With r2SCAN+rVV10, we obtain for a single Ga atom adsorbed on Ir(100) a shortest adatom–Ir bond length at the saddle point of the hop with the lowest activation energy of 2.46 angstrom, a Δz from the clean surface's topmost atom, at the saddle point of the hop with the lowest activation energy of 2.06 angstrom, a Bader charge at the saddle point of the lowest-barrier hop of 0.51 e and an abs(m$_s$) of the adatom from Hirshfeld partitioning, saddle point of the lowest-barrier hop of 0.00 Bohr magnetons.